Computed values

Sc3TiN4 (Pm-3m) by r2SCAN meta-GGA → lowest of the three principal plasma energies 4.42 eV, ratio of the second-largest to the largest principal plasma energy 1, solar absorption efficiency of a flat surface 61 %, luminous transmittance in daylight (10 nm film) 79 %, LSPR quality factor −ε′/ε″ (λ = 633 nm) 0.00, 633 nm reflectivity 13 %
PbHgSe (Cmme), wavelength: 555, thickness: 200 by r2SCAN meta-GGA → lowest of the three principal plasma energies 2.59 eV, ratio of the second-largest to the largest principal plasma energy 0.92, 555 nm reflectivity 52 %, LSPR quality factor −ε′/ε″ (λ = 555 nm) 0.00, CIELAB lightness 77.4, colour coordinate a* -1
NaWO3 (Pm-3m) by r2SCAN meta-GGA → lowest of the three principal plasma energies 5.40 eV, ratio of the second-largest to the largest principal plasma energy 1, solar absorption efficiency of a flat surface 23 %, luminous transmittance in daylight (10 nm film) 95 %, LSPR quality factor −ε′/ε″ (λ = 633 nm) 8.72, 633 nm reflectivity 91 %
NiAs-type ScTe (#194), wavelength: 633, thickness: 10 by r2SCAN meta-GGA → lowest of the three principal plasma energies 2.66 eV, ratio of the second-largest to the largest principal plasma energy 0.68, optical transmission window width above the lowest-energy plasmon 0.00 eV, 633 nm reflectivity 25 %, LSPR quality factor −ε′/ε″ (λ = 633 nm) 0.00, CIELAB lightness 53